At the HSE06-D3//r²SCAN+rVV10 level, XeF2 on fluorinated bixbyite In2O3(111) (3.4 bridging F/nm²) (coverage 0.56 per nm², intact) (remark: not checked against measurements; at best metastable, as a reacted form is lower in r2SCAN+rVV10) shows an electronic adsorption energy ΔE_ads, exothermic negative of -0.82 eV.
At the HSE06 ΔSCF on r²SCAN+rVV10 geometries level, an F atom (in F2N; bonded to N; accepting an H bond from O; one of 2 alike) of reacted NF3 (split into F2N (on Ge) and F (on Si)) on Si0.5Ge0.5(100) passivated with OH on the Si end and H on the Ge end of every dimer, switching sides from one dimer to the next in the row (coverage 0.82 per nm²) (remark: not checked against measurements; one random arrangement of the alloy; other products may be lower; less sure, as electrons probably drifted into a level that the hole pulls down) shows an EB(F 1s) − EB(F 1s, F bonded to N in NF3 gas) of -4.53 eV.
At the r²SCAN+rVV10//rev-vdW-DF2 level, CH adsorbed on Ir(111) with an N precoverage of 5.8 nm⁻² (1.03 nm² cell) (remark: the same calculation in rev-vdW-DF2 missed its lab check on clean surfaces) shows an E_f (vs. CH4(g), H2(g)) of 1.17 eV and an E_ads − E_ads(clean surface), positive if weaker of 0.76 eV.
At the r²SCAN level, an O atom (bonded to 2 In and 2 Zn; 3.84 Å from the defect) at interstitial H (charge -1; as a hydroxyl; nearest metals Zn at 2.3 Å, Zn at 2.4 Å, In at 2.8 Å, Zn at 3.0 Å and In at 3.0 Å) in non-crystalline In-Zn oxide of metal composition In:Zn = 1:2 (remark: not checked against measurements; a learned potential made the glass; it may ionize in a larger cell; metals trap two of the electrons, and in HSE06 such forms are almost never as stable as charge +1; without the cell's charged background, about 0.2 eV higher per unit of positive charge; with the core hole its sign may differ) shows an initial-state O 1s core-level binding energy shift relative to the O average in the defect-free film of 0.12 eV and a change in the atom's initial-state O 1s binding energy on introducing the defect of 0.06 eV.
According to rev-vdW-DF2, the enol of 2,4-pentanedione on the clean ruthenium (10-10) surface (coverage 1.09 per nm², intact) has a length of the shortest adsorbate-to-surface O-Ru bond of 2.04 Å.
According to r²SCAN with a full core hole, an O atom (neighbours Ga at 1.82 Å (which has 4 O), Ga at 1.86 Å (4 O), Zn at 2.02 Å (4 O); 2.41 Å from the defect) at an O vacancy (charge +2; the missing O was bonded to 3 Ga and 1 Zn; nearest metals Ga at 2.1 Å, Zn at 2.3 Å, Ga at 2.4 Å, Ga at 2.4 Å and Ga at 3.1 Å) in low-density amorphous InGaZnO4 (5.53 g/cm³) (1 eV broadening, energy scale calibrated to ZnO's measured peak) (remark: such values missed their lab check; a learned potential made the glass) has a rising-edge energy at 0.25 Mb in the O K-edge absorption spectrum of 532.55 eV, an O K-edge absorption centroid position in the 528–548 eV window of 538.47 eV and an energy of the absorption maximum in the single-peaked O K-edge spectrum of 535.2 eV.
At the r²SCAN level, Al-site Re in InAlP2 (indium aluminum phosphide) [P-4m2] (remark: the spin is unsure) shows a number of unpaired spins in charge state +2 of 2, a number of unpaired spins in charge state +1 of 1, a number of unpaired spins in charge state 0 of 0.0, a number of unpaired spins in charge state -1 of 1, a Re site-projected magnetic moment inside the PAW augmentation sphere, defect charge +2 of 1.25 Bohr magnetons and a Re site-projected magnetic moment inside the PAW augmentation sphere, defect charge +1 of 0.62 Bohr magnetons.
According to rev-vdW-DF2, the reaction AlH2(EtCp)* → AlH(EtCp)* + H* on Al/Ru-terminated RuAl(110) (remark: this method missed its lab check; the top lies below the separated reactants or products) has a transition-state energy relative to the gas-phase reactant of -4.41 eV.